First-principles data

| compound | case | theory | remark | transition-state energy referenced to the vapor-phase reactant [eV] |
|---|---|---|---|---|
| HCOOH(ads) → CHOH(ads) + O(ads) on Mo(321) at a PhEt precoverage of 1.2 nm⁻² | 1.67 nm² cell, PhEt: ethylbenzene | optB88-vdW//rev-vdW-DF2 | the same calculation in rev-vdW-DF2 missed its lab check on clean surfaces' barriers; any barrier to entering the layer is left out | -1.53 |
| N₂H₄(ads) → NH₂NH(ads) + H(ads) on Ru(101̄5) at a PhEt precoverage of 1.8 nm⁻² | 1.69 nm² cell, PhEt: ethylbenzene | rev-vdW-DF2 | this method missed its lab check on clean surfaces' barriers; any barrier to entering the layer is left out | -0.81 |